Calculated properties

When the interface of In₀.₅Ga₀.₅As with In₀.₆₂₅Ga₀.₃₇₅As, pseudomorphic on InP(001) is calculated with HSE06 + SOC, the electron barrier from the first layer into the second is -0.086 eV, the hole barrier from the first layer into the second is -0.030 eV, the calculated first layer's gap is 0.652 eV and the calculated second layer's gap is 0.536 eV.
We ran HSE06 + SOC on Al0.6875Ga0.3125N/AlN on Al0.75Ga0.25N(0001) and found that its electron barrier from the first layer into the second is 0.555 eV, its calculated first layer's gap is 4.759 eV and its calculated second layer's gap is 5.496 eV.
When In0.125Al0.875As/AlAs0.5625P0.4375 on GaAs(001) is calculated with HSE06 + SOC, the electron barrier from the first layer into the second is -0.242 eV, the hole barrier from the first layer into the second is 0.287 eV, the calculated first layer's gap is 1.869 eV and the calculated second layer's gap is 1.914 eV.
When the interface of In₀.₆₂₅Al₀.₃₇₅As₀.₂₅P₀.₇₅ with InP, pseudomorphic on InP(110) is calculated with HSE06 + SOC, the electron barrier from the first layer into the second is -0.275 eV, the hole barrier from the first layer into the second is 0.026 eV, the calculated first layer's gap is 1.634 eV and the calculated second layer's gap is 1.384 eV.
We ran a dielectric-dependent hybrid + SOC on the interface of K₀.₅Ag₀.₅TaO₃ with Sr₀.₅Pb₀.₅Sn₀.₂₅Ge₀.₇₅O₃, pseudomorphic on Sr₀.₅Pb₀.₅Sn₀.₂₅Ge₀.₇₅O₃(001) (remark: this method failed a lab check: barrier for electrons) and found that its electron barrier from the first layer into the second is -1.070 eV.
We ran HSE06 + SOC on the interface of In₀.₀₆₂₅Al₀.₉₃₇₅As₀.₆₈₇₅Sb₀.₃₁₂₅ with Hg₀.₀₆₂₅Zn₀.₉₃₇₅S₀.₁₂₅Te₀.₈₇₅, pseudomorphic on CdS₀.₆₂₅Se₀.₃₇₅(110) (remark: this method failed a lab check: barrier for electrons) and found that its electron barrier from the first layer into the second is 0.113 eV.
We ran HSE06 + SOC on the interface of AlAs₀.₀₆₂₅P₀.₉₃₇₅ with GaP, pseudomorphic on GaP(001) and found that its electron barrier from the first layer into the second is 0.614 eV, its hole barrier from the first layer into the second is -0.531 eV, its calculated first layer's gap is 2.135 eV and its calculated second layer's gap is 2.218 eV.
When the interface of AlAs₀.₃₁₂₅P₀.₀₆₂₅Sb₀.₆₂₅ with Al₀.₅₆₂₅Ga₀.₄₃₇₅P₀.₁₈₇₅Sb₀.₈₁₂₅, pseudomorphic on GaSb(001) is calculated with HSE06 + SOC, the electron barrier from the first layer into the second is 0.110 eV, the hole barrier from the first layer into the second is -0.242 eV, the calculated first layer's gap is 1.275 eV and the calculated second layer's gap is 1.144 eV.
We ran a dielectric-dependent hybrid + SOC on β-Al0.75Ga1.25O3/β-Ga2O3 on β-Ga2O3(010) and found that its electron barrier from the first layer into the second is -0.748 eV, its calculated first layer's gap is 5.781 eV and its calculated second layer's gap is 5.041 eV.
We ran HSE06 + SOC on the interface of In₀.₀₆₂₅Ga₀.₉₃₇₅As₀.₁₂₅Sb₀.₈₇₅ with InAs, pseudomorphic on InAs(001) and found that its electron barrier from the first layer into the second is -0.703 eV, its hole barrier from the first layer into the second is 0.554 eV, its calculated first layer's gap is 0.449 eV and its calculated second layer's gap is 0.300 eV.
When In0.4375Al0.5625P0.1875Sb0.8125/InAs on InAs(001) is calculated with HSE06 + SOC, the electron barrier from the first layer into the second is -1.285 eV, the hole barrier from the first layer into the second is 0.372 eV, the calculated first layer's gap is 1.213 eV and the calculated second layer's gap is 0.300 eV.
When the interface of AlAs₀.₀₆₂₅Sb₀.₉₃₇₅ with In₀.₃₁₂₅Al₀.₆₈₇₅As₀.₄₃₇₅Sb₀.₅₆₂₅, pseudomorphic on GaSb(001) is calculated with HSE06 + SOC, the electron barrier from the first layer into the second is -0.273 eV, the hole barrier from the first layer into the second is 0.048 eV, the calculated first layer's gap is 1.502 eV and the calculated second layer's gap is 1.277 eV.